First-principles data

r2SCAN run on amorphous In-Ga oxide (In:Ga = 1:5), Ga atom (bonded to 4 O; 3.42 Å from the defect) at interstitial H (charge +1; as a hydroxyl; nearest metals Ga at 2.5 Å, Ga at 2.6 Å, In at 2.8 Å, Ga at 2.8 Å and In at 2.9 Å) (remark: not checked against measurements; a learned potential made the glass; without the cell's charged background, about 0.2 eV higher per unit of positive charge; with the core hole its sign may differ) finished: initial-state Ga 1s core-level binding energy shift relative to the Ga average in the defect-free film = 0.13 eV, initial-state chemical shift of the Ga 1s XPS binding energy from the same atom's defect-free value = 0.11 eV